DFT results

compound & symmetry & system & functional & remark & result & experimental value \\
\hline
ordered Ta0.5Nb0.5As0.5P0.5 & Imm2, No. 44 & (010) face, slab thickness = 10.3 Å & LDA & - & mean density of states in a window of roughly ±0.2 eV centred on E_F 0.571 states/eV per atom & - \\
NaLiNb2O6 & R3 & N substituting for O (site 1 of 2), 1 in 24 & r2SCAN & - & total magnetic moment per cell 1 μB; maximum local spin moment 0.610 μB & - \\
CdGeN2 & R3m & (11-20) surface, 10.0 Å film & PBE & - & electron affinity χ 5.0 eV & - \\
YSc3InN5 & Imm2, No. 44 & (010) face, slab thickness = 4.6 Å & r2SCAN & doubtful: it includes the strain energy of another functional's geometry & specific surface energy 1.1 J m⁻² & - \\
ordered W0.2Mo0.8 & I4/m, No. 87 & (110) face, slab thickness = 14.8 Å & r2SCAN & - & workfunction 3.8 eV & - \\
SnSSe & C2/m, No. 12 & ultrathin sheet, 2-layer stack & HSE06 & - & calculated direct band gap 1.565 eV & - \\
ZnSnAsP & Cc, No. 9 & - & MACE-MPA-0+D3(BJ) (machine-learned potential) & - & ΔH_f -0.2 eV/atom & - \\
3C-silicon carbide & F-43m, No. 216 & - & HSE06@PBE & - & calculated direct band gap 5.749 eV & smallest direct gap 6.0 eV (3C, 298 K) \\
β-Sn3N4 & P63/m & C substituting for N (site 1 of 2), 6.25% C & PBEsol & - & length of lattice vector a 8.898 Å; length of lattice vector c 3.427 Å; ⟨d_NN⟩ (dopant site, 3-fold coordination) 2.101 Å; change in average atomic volume 1.287 % & - \\
Zn2PBr & R3m, No. 160 & ultrathin sheet, 2-layer stack & BLYP+D3 & doubtful & workfunction 3.8 eV & - \\
B2 YRh & Pm-3m & Ir substituting for Rh, 25% Ir & PBEsol & doubtful: the k-mesh, or the interpolation on it, may be too coarse & mean density of states in a window of roughly ±0.4 eV centred on E_F 0.459 states/eV per atom & - \\
Ba4Zr2HfPbO12 & I4/mmm, No. 139 & - & r2SCAN & doubtful & direction-averaged hole mass m_h (harmonic mean) 1.786 m₀ & - \\
Ba3In2O5F2 & I4/mmm, No. 139 & Ti-on-In substitution, on 1 of 4 sublattice sites & r2SCAN & doubtful: it includes the strain energy of another functional's geometry & substitution energy E_sub -3.2 eV & - \\
iron(II) sulfide & - & Bi-on-Fe substitution in a sheet, doped with 25% bismuth & LDA & - & mean density of states in a window of roughly ±0.4 eV centred on E_F 0.707 states/eV per atom; total magnetic moment per cell 0.000 μB; maximum local spin moment 0.000 μB & - \\
zinc tin nitride & R3m, No. 160 & - & PBEsol & - & length of lattice vector a 3.383 Å; length of lattice vector c 16.38 Å & - \\
Mg2SeS & P4/mmm & - & PET-OMat-S (machine-learned potential) & - & max. Γ phonon freq. (computed cell) 252.4 cm⁻¹; enthalpy of mixing ΔH_mix from the Fm-3m end members MgS and MgSe 22.70 meV atom⁻¹ & - \\